DFT results

single Mo adatom on Co(0001) with 0.25 ML Ge substituted into the top layer
functional: r²SCAN+rVV10
remark: this method missed its lab check on metal adatoms; functionals disagree on its spin; the added element's arrangement is assumed
adatom adsorption energy E_ads (gas-phase atom as zero, negative if bound): -2.521 eV

lone Mo adatom on 3% biaxially compressed Cu(100)
functional: r²SCAN+rVV10
remark: this method missed its lab check on metal adatoms
adatom adsorption energy E_ads (gas-phase atom as zero, negative if bound): -2.673 eV